DFT results

HgSn3SbAs in P2_1/m, (001) surface, film 8.9 angstroms in thickness | BEEF-vdW (remark: doubtful: it includes the strain energy of another functional's geometry) | surface energy: 0.2 J/m²
BaMgF4 in Cmc2_1, (010) surface, film 14.6 angstroms in thickness | HSE12 (remark: doubtful: it includes the strain energy of another functional's geometry) | surface energy: 0.3 J/m²
Cu2ZnSiSSe3 in Cm, (010) surface, film 7.7 angstroms in thickness | DFT-PBEsol | surface energy: 0.6 J/m²
ScBiSe in P4/nmm, (110) surface, 10.8 Å film | DFT (r2SCAN) | surface energy: 0.4 J/m²
Rh4NiSi2 in R-3m, (0001) surface, 13.1 Å film | r²SCAN+rVV10 (remark: doubtful: it includes the strain energy of another functional's geometry) | surface energy: 2.2 J/m²
Th2N2Se in P-3m1, (11-20) surface, 8.0 Å film | r²SCAN+SOC (remark: doubtful: it includes the strain energy of another functional's geometry) | surface energy: 1.2 J/m²
BaNCOI in Pnma, (001) surface, film 17.7 angstroms in thickness | DFT (LDA) (remark: doubtful: it includes the strain energy of another functional's geometry) | surface energy: 0.4 J/m²
MnPtCu2 in I4/mmm, (100) surface, film 5.5 angstroms in thickness | DFT (r2SCAN) | surface energy: 1.9 J/m²
Ag3In in Pmmn, (001) surface, film 10.2 angstroms in thickness | DFT (r2SCAN) | surface energy: 0.7 J/m²
Ti2Sn in P6_3/mmc, (10-10) surface, film 4.1 angstroms in thickness | PET-OMAD-S (machine-learned potential) | surface energy: 1.7 J/m²
Ti2NbSn in Cmcm, (001) surface, film 4.7 angstroms in thickness | PET-OMat-S (machine-learned potential) (remark: doubtful: the cells may differ in a second way, such as a distortion that only some of them made, so their differences needn't come from the stated change) | surface energy: 1.6 J/m²
InAl3As3Sb in P3m1, (11-20) surface, film 6.2 angstroms in thickness | DFT (r2SCAN) | surface energy: 0.6 J/m²